Simulation summary

Q: What does r²SCAN+rVV10 give for the etch step (*O)SiF3 + HCl(g) + NH3(g) → *OH + NH3(g) + SiClF3(g) (HCl breaking the last Si-O back bond, with NH3 as the proton's relay; once the site has reacted with 1 HF) on α-quartz SiO2(0001) with 9.7 geminal silanols per nm² (1.44 nm² cell) (remark: not checked against measurements; a proton is already shared or passed in the adsorbed state)?
A: The pre-reaction coadsorption energy of the two molecules (negative values indicate binding) is -1.49 eV.

Q: What does HISS give for interstitial H next to interstitial O in monoclinic HfO2 (P21/c) (net spin 1 μB at charge 0 and 0 μB at charge -1) (remark: one charge is never the lowest (negative U))?
A: The mass-weighted atomic displacement between the relaxed 0 and -1 charge states is 3.62 amu^½ Å and the maximum ionic displacement between the 0 and -1 charge states is 0.21 Å.